{"compound": "GaH2(BH4)", "space_group": "C2/c", "method": "r²SCAN and r²SCAN+rVV10", "ε_∞": 2.94, "RI": 1.72, "n_max − n_min": 0.136, "reflectance R (hν < E_g)": 0.069, "α_el [Å³ per formula unit]": 7.32, "max. polar LO freq. [cm^-1]": 2531}
{"compound": "ordered FeSe₁.₅S₀.₅", "space_group": "Pm", "method": "r²SCAN", "remark": "signs depend on the cell's orientation", "piezoelectric stress coefficient e31 [C m⁻²]": 0.01, "piezoelectric stress coefficient e32 [C m⁻²]": -0.02, "piezoelectric stress coefficient e33 [C m⁻²]": -0.07, "piezoelectric stress coefficient e35 [C m⁻²]": -0.06}